Simulation summary

hydroxylated α-cristobalite SiO2(101) (single silanols, 4.9 OH/nm²), band of the O-H stretch of hydrogen-bonded OH bonded to Si (the lower in wavenumber of 2 such; one mode per cell) at the reacting site after the step O-H* + SiMe2(NMe2)2 → O-SiMe2(NMe2)* + HNMe2, supercell cross-section 1.6 nm²
functional: rev-vdW-DF2
remark: not checked against measurements; the product may have lower forms
infrared intensity (per cell, field normal to the surface): 1300 km/mol

otherwise H-covered Si(110), band of the Si-H stretch of SiH bonded to three Si (3 modes per cell) at the reacting site before the step SiHCl3(g) → SiHCl2* + Cl* (at two bonded surface atoms (bare Si and bare Si)), 1.3 nm² cell
functional: PBEsol
remark: not checked against measurements
infrared intensity (per cell, field normal to the surface): 21 km/mol